| Formula | Symmetry | Case | Method | Surface energy per unit area [J/m2] |
|---|---|---|---|---|
| orthorhombic Be4BP(011) slab | Pnma | - | r²SCAN | 0.98 |
| trigonal Co3Se4 (tricobalt tetraselenide) | P-31m | (2-1-11) face | r²SCAN | 0.75 |